Simulation summary

- Sn4Te3 [R-3m, No. 166]: rev-vdW-DF2 E_f -0.16 eV atom⁻¹
- silica [P61, No. 169]: DFT-r2SCAN E_f -3.05 eV atom⁻¹; vs observed: SiO2 (quartz, P3121): formation enthalpy -217.5 kcal/mol (298 K)